PBEsol predicts that a neutral H interstitial in Hf6O in R-3 (28-atom cell) has a density of states within about 0.4 eV of the Fermi energy of 0.627 states/eV per atom.
r2SCAN predicts that Be substituting for Ge (site 2 of 2) in GeSe2 in Fdd2 (1 in 12) has an energy of substitution of 0.33 eV.
r2SCAN gives I on the S site (site 2 of 3) in lithium thiophosphate (Li3PS4) in Pmn21, no. 31 (1/16 substitution) a net μ_spin per cell of 1 μB and a largest local magnetic moment (spin contribution) of 0.265 μB.
PET-OMat-S (machine-learned potential) gives Y2LuScS6 in C2/m, no. 12 a polycrystalline transverse sound velocity of 2.937 km s⁻¹ and a Θ_D (elastic) of 349.6 K.
r²SCAN+rVV10 predicts that a neutral vacant Al site in MnFeAl2 in Fm-3m, no. 225 (32-atom host supercell) has a density of states within about 0.4 eV of the Fermi energy of 0.545 states/eV per atom, a spin polarization P close to the Fermi level of -41.46 % and a largest local magnetic moment (spin contribution) of 3.489 μB.
r2SCAN predicts that the (10-10) surface of Cu3Ge in P63/mmc (13.6 Å film) has a density of states within about 0.2 eV of the Fermi energy of 0.328 states/eV per atom.
r2SCAN predicts that the (110) surface of MnCu2In in Fm-3m (8.6 Å film) has a vacuum work function of 4.40 eV.
WC gives Rb2RuCl5Br (100) in I4mm, no. 107 (d_slab = 7.0 Å) a density of states within about 0.2 eV of the Fermi energy of 0.751 states/eV per atom, a spin polarization P close to the Fermi level of -100 % and a largest local magnetic moment (spin contribution) of 1.411 μB.
r²SCAN+D3(BJ) predicts that a neutral vacant S site (site 4 of 4) in Sn4S4Se3Te in Pm, no. 6 (24-atom host supercell) has an average outward displacement of the defect's nearest neighbors of 0.041 angstrom and a greatest distance moved by any host atom of 0.625 angstrom.
PBEsol predicts that BeAg2SnTe4 in I-42m, no. 121 (remark: doubtful: the average over energy may be far from the value at the Fermi level itself, and can even change the other way) has a density of states within about 0.4 eV of the Fermi energy of 0.268 states/eV per atom.
r²SCAN+D3(BJ) predicts that B substituting for Te (6-fold site) in beta-As2Te3 in R-3m (1 in 21) has a lattice volume change on a per-atom basis of -1.254 %.
BLYP predicts that Co on the Mn site in MnPd5S in P4/mmm, no. 123 (1/4 substitution) (remark: doubtful: it includes the strain energy of another functional's geometry) has an energy of substitution of 1.33 eV.
r2SCAN predicts that Ga2Al8P4SbAs5 in C2, no. 5 has an enthalpy of formation of -0.57 eV atom⁻¹.
PBEsol gives Na2Ta2SeS3 (11-20) in P3m1, no. 156 (d_slab = 6.8 Å) (remark: doubtful) a vacuum work function of 3.33 eV.
HISS gives BaRh2Zn2 (100) in I4/mmm, no. 139 (d_slab = 4.5 Å) a theoretical E_g of 0.00 eV.
PBEsol gives In2GeTe (110) in I-42d, no. 122 (d_slab = 4.5 Å) a theoretical E_g^dir of 1.264 eV.
rVV10 predicts that Si on the In site in β-indium monoselenide (1/16 substitution) has a theoretical HOMO-LUMO gap of 0.000 eV.
LDA predicts that S on the Se site (site 2 of 4) in Mo3VSe8 in Pmm2, no. 25 (dopant: S, 3.12%) has a density of states within about 0.4 eV of the Fermi energy of 0.351 states/eV per atom.
MS-PBEl gives the (11-20) surface of KPtO6I in P312 (10.4 Å film) (remark: doubtful: it includes the strain energy of another functional's geometry) an E_surf of 0.89 J/m^2.
PBEsol predicts that a neutral Ti-on-Zr antisite (site 1 of 3) in Zr5TiN6 in P-3m1 (36-atom cell) has a density of states within about 0.4 eV of the Fermi energy of 0.354 states/eV per atom.
r²SCAN+SOC gives Ru5Ir in P-62m, no. 189 a density of states within about 0.4 eV of the Fermi energy of 0.798 states/eV per atom.
PBEsol gives Ti7Fe5Co in Cm, no. 8 a calculated density of 6.531 g/cm^3, an avg. NN distance r_NN of 2.472 angstrom, an a-axis lattice constant of 8.388 angstrom, a lattice constant b of 4.798 angstrom, a unit-cell edge length c of 8.963 angstrom and an interaxial angle β in the conventional cell of 108.4 °.
PET-OMAD-S (machine-learned potential) predicts that TaPd6Cu5 (010) in Cmmm, no. 65 (d_slab = 17.6 Å) has an E_surf of 1.67 J/m^2.
PBEsol gives a (110)-oriented film of TiTaMn (with a thickness of about 11 Å) a density of states within about 0.2 eV of the Fermi energy of 0.824 states/eV per atom.
r2SCAN predicts that RhPt8Al2 (100) in C2/m, no. 12 (d_slab = 13.3 Å) has a theoretical E_g of 0.00 eV.
mBEEF gives NiCu4Ag2Zn in P4/mmm, no. 123 a density of states within about 0.4 eV of the Fermi energy of 0.354 states/eV per atom.
r²SCAN+D3(BJ) predicts that Ge on the S site (site 2 of 2) in scandium(III) sulfide (Sc2S3) in Fddd, no. 70 (1/24 substitution) has a net μ_spin per cell of 2 μB and a largest local magnetic moment (spin contribution) of 0.703 μB.
MACE-MPA-0 (machine-learned potential) predicts that the (010) surface of Ni2GeSi in Pmc21 (11.3 Å film) has an E_surf of 1.86 J/m^2.
PBEsol predicts that CuNi2Ag3Al2 in Pmm2, no. 25 has a theoretical E_g of 0.00 eV.
PBEsol predicts that Co on the Ta site (4-fold site) in Ta5B2P in Fmmm, no. 69 (1/20 substitution) has a density of states within about 0.4 eV of the Fermi energy of 0.306 states/eV per atom, a spin polarization P close to the Fermi level of -5.47 %, a net μ_spin per cell of 0.552 μB and a largest local magnetic moment (spin contribution) of 0.483 μB.
r2SCAN gives a (110)-oriented film of Y2NiIn (thickness t ≈ 7 Å (ordered-cell indices), Mg substitution at the outermost In sites) a density of states within about 0.2 eV of the Fermi energy of 0.842 states/eV per atom.
r²SCAN+D3(BJ) gives a sheet of NiO2 in P63mc (3 layers) a cleavage energy of 0.38 J/m^2.